DFT results

Within LAK on r²SCAN geometries, an O atom (bonded to 2 In and 2 Ga; 2.97 Å from the defect) at an O vacancy holding one H (charge +1; as H on metal; the missing O was bonded to 2 Ga and 1 Zn; nearest metals Ga at 1.9 Å, Zn at 2.7 Å, Ga at 3.1 Å, Zn at 3.2 Å and Ga at 3.3 Å) in amorphous InGaZnO4 of low density (5.24 g/cm³) (remark: such values missed their lab check; a learned potential made the glass) is found to have a C_Q (e²qQ/h) of ¹⁷O of 2.41 MHz.